Calculated properties

protonolysis reaction Si(CH3)4(g) + CH3OH(g) → Si(CH3)3(OCH3)(g) + CH4(g); ωB97M-V//ωB97X-D3(BJ); Eckart tunneling correction factor for the highest transition state at 100 °C 1.6; Eckart tunneling correction factor for the highest transition state at 200 °C 1.3; Eckart tunneling correction factor for the highest transition state at 300 °C 1.2; Eckart tunneling correction factor for the highest transition state at 400 °C 1.1
ligand-exchange pathway from WHF5 + BH3 to WH2F4 + BH2F in the gas phase; ωB97M-V//ωB97X-D3(BJ) (ωB97X-V for some structures); Eckart tunneling correction factor for the highest transition state at 100 °C 1; Eckart tunneling correction factor for the highest transition state at 200 °C 1; Eckart tunneling correction factor for the highest transition state at 300 °C 1; Eckart tunneling correction factor for the highest transition state at 400 °C 1